Simulation summary

Formula, Case, Method, Remark, E_B(Co 2p3/2) − E_B(substrate Co 2p3/2) [eV], ΔBE_initial(Co 2p3/2) vs. substrate peak [eV], Final-state relaxation term in BE(Co 2p3/2) − BE(substrate Co 2p3/2) [eV]
pristine cobalt (0001) substrate, "Co atom (in C11H10Co2O5; bonded to 4 C, and to 4 Co of the surface) of the adsorbed product of the step CCTBA → CO* + C11H10Co2O5* (CCTBA dissociates at its Co-C bond), coverage = 1.19/nm2", r2SCAN ΔSCF on r2SCAN+rVV10 geometries, "its lab check passed, but had no case like this; the product may have lower forms; about the mean of a spin-split line; less sure for a transition metal in a compound", 0.56, 0.06, 0.50